| compound | symmetry | system | experimental value | method | remark | result |
|---|---|---|---|---|---|---|
| Li₂Al₂SeS₃ | Amm2, #38 | P1 atomic arrangement with 50% mixed pairs | - | SG4 | - | electron effective mass m* 0.29 mₑ |
| Ni2In-type BaF₂ | - | pressure: 12 GPa | BaF2 (Fm-3m) at ambient pressure: refractive index = 1.45 (infrared window) | TPSSh | - | photon energy at which the absorption coefficient reaches 10 μm⁻¹ 8.550 eV; optical reflectivity at a wavelength of 589 nm 6.226 %; refractive index at a wavelength of 589 nm 1.665; extinction coefficient at 589 nm 0.000; refractive index at a wavelength of 193 nm 1.801; extinction coefficient at 193 nm 0.000 |
| Cd₄Sn₂STe₅ | P3m1, #156 | - | - | MACE-MPA-0 (machine-learned potential) | - | ΔHf -0.33 eV per atom |
| intermetallic VCrCo₆ | P6̄m2, #187 | - | - | r2SCAN | - | lowest Γ-point phonon frequency excluding acoustic modes (imaginary reported as negative) 162.5 1/cm |
| HfAuMn | I4mm | - | - | r2SCAN | not the ground state | D(E) averaged from about 0.4 eV below to about 0.4 eV above EF 0.498 states/eV per atom; G_VRH 55.42 GPa; Young's modulus E in the Hill approximation 145.8 GPa; ω_max(Γ) of the simulation cell 205.8 1/cm; largest on-site spin moment 3.823 μ_B; polycrystalline Poisson's ratio ν (Hill average) 0.315 |
| CaLaAuSSe₂ | Cmcm, #63 | pressure: 2 GPa | - | r2SCAN | - | cell volume per atom 24.1 A^3/atom |
| C₂H₃AgClN | P2₁/m, #11 | - | - | HSE06+D3(BJ) | - | photon energy at which the absorption coefficient reaches 10 μm⁻¹ 4.895 eV; optical reflectivity at a wavelength of 589 nm 8.480 %; refractive index at a wavelength of 589 nm 1.822; extinction coefficient at 589 nm 0.000; refractive index at a wavelength of 193 nm 1.859; extinction coefficient at 193 nm 0.474 |
| WTiSi₂C₄ | P3m1, #156 | P3m1 atomic arrangement with 40% mixed pairs | - | HSE06 | doubtful: the average over energy may be far from the value at the Fermi level itself, and can even change the other way | D(E) averaged from about 0.4 eV below to about 0.4 eV above EF 0.182 states/eV per atom |
| Mg₂CuAlSe₄ (magnesium copper aluminum selenide) | I4̄2m, #121 | - | - | PBEsol | - | electron effective mass m* 0.15 mₑ |
| Sr₃RuFe₂O₉ (strontium ruthenium iron oxide) | P3̄m1, #164 | (112̄0)-plane biaxial strain: +0.5% | - | r2SCAN | - | cell volume per atom 11.9 A^3/atom |
| Y₆ScInN₈ (yttrium scandium indium nitride) | P2/m, #10 | - | - | MACE-MPA-0 (machine-learned potential) | without LO-TO splitting | highest-frequency Γ mode without LO–TO splitting 559 1/cm |
| Lu₄SbSe₃ | I4/mmm, #139 | - | - | PBEsol | - | cell volume per atom 22.9 A^3/atom |
| Sc₃SnO₂ (scandium tin oxide) | P6₃/mmc, #194 | - | - | SevenNet-l3i5 (machine-learned potential) | without LO-TO splitting | highest-frequency Γ mode without LO–TO splitting 380 1/cm |
| Sc4Si5Ge3 | Cm | - | - | r2SCAN | - | cell volume per atom 17.4 A^3/atom |
| intermetallic NiIr₂Cu₃ | Pmmm, #47 | - | - | PBEsol+DMFT | - | long-time d-shell moment in the paramagnet (maximum over sites) 0.137 μ_B; maximum equal-time d-shell moment 1.060 μ_B; quasiparticle mass enhancement 1.110 |
| Y₂Sc₂O (yttrium scandium oxide) | P4/mmm, #123 | pressure: 8 GPa | - | HSE06 | - | D(E) averaged from about 0.2 eV below to about 0.2 eV above EF 0.579 states/eV per atom |
| wurtzite InSb | - | +1.2% uniaxial deformation along [0001] | unstrained InSb (zincblende, F-43m): band gap = 0.17 eV (300 K) | PBEsol | - | calculated band-gap energy 0.00 eV |
| In3GaAl3N7 | R3m | - | - | LDA | - | calculated band-gap energy 0.76 eV |
| CdZn3O4 | P-4m2 | -2.25% biaxial strain in the (001) plane | - | WC | - | cell volume per atom 12.6 A^3/atom |
| CoPtRu2Si5 | P3m1 | - | - | r2SCAN | - | D(E) averaged from about 0.2 eV below to about 0.2 eV above EF 0.396 states/eV per atom |
| intermetallic CoNi₃Cu₂ | P3m1, #156 | +1.2% uniaxial deformation along [112̄0] | - | mBEEF | - | D(E) averaged from about 0.2 eV below to about 0.2 eV above EF 0.829 states/eV per atom; spin polarization around the Fermi energy -64.35 %; largest on-site spin moment 1.894 μ_B |
| Sc₂CF₂ | P3̄m1, #164 | - | - | rVV10 | - | ΔHf -2.57 eV per atom |
| W2HfS5Te | Cm | - | - | r2SCAN+D3(BJ) | - | cell volume per atom 20.9 A^3/atom |
| RhCo2Ir2Al5 | P4/mmm | on the lattice of RhCo2Ni2Al5 | - | PBEsol | - | net magnetic moment μ 0.04 μB/atom |
| Ba2MgUO6 | Fm-3m | +3% biaxial strain in the (111) plane | - | r2SCANh | - | calculated minimum vertical band gap 3.283 eV |
| Cu₂CdSnTe₄ (copper cadmium tin telluride) | I4̄2m, #121 | - | - | r2SCAN | - | ΔHf -0.28 eV per atom |
| COSe | R3m | +4.5% biaxial strain in the (10-10) plane | - | r2SCAN+D3(BJ) | - | lowest Γ-point phonon frequency excluding acoustic modes (imaginary reported as negative) 76.49 1/cm |
| VPd2 | Immm | +2% biaxial strain in the (010) plane | - | MEAM (force field) | - | strain energy Es 5.166 meV/atom; ⟨σ∥⟩ (tension positive) 2.723 GPa |
| Sc2AuAl4Ge2 | I4/mmm | - | - | LAK | doubtful: it includes the strain energy of another functional's geometry | ΔHf -0.35 eV per atom |
| VTe2 | P63mc | - | - | LDA+SOC | - | net magnetic moment μ 0.21 μB/atom |
| In₃GaN₃Sb | Amm2, #38 | - | - | MACE-MPA-0 (machine-learned potential) | - | ΔHf 0.15 eV per atom |
| ZrPt3S8 | P-3m1 | - | - | HSE06+D3(BJ) | doubtful: it includes the strain energy of another functional's geometry | ΔHf -0.83 eV per atom |